r2SCAN+rVV10 run on film of NaCl(110) on RbLaO2(10-14) finished: work of separation = 0.405 J/m^2, shortest distance across the interface = 2.39 Å, potential step due to the interface dipole = 1.27 eV
r2SCAN+rVV10 run on film of AgInSe2(110) on cubic CdSe(110) finished: work of separation = 0.888 J/m^2, shortest distance across the interface = 2.61 Å, potential step due to the interface dipole = 0.109 eV
r2SCAN+rVV10 run on film of TaP(101) on B4C(010) (remark: this method failed a lab check: work of separation) finished: work of separation = 3.30 J/m^2
r2SCAN+rVV10 run on film of SrF2(111) on FeSe2(010), lattice match 2 finished: work of separation = 0.436 J/m^2, shortest distance across the interface = 1.97 Å, potential step due to the interface dipole = -1.13 eV